formula, method, remark, activation barrier from the separately adsorbed reactants [eV]
CH3CH + O → CH3C + OH reaction with all species adsorbed on Rh(100), r2SCAN+rVV10//rev-vdW-DF2, the same calculation in rev-vdW-DF2 missed its lab check, 0.80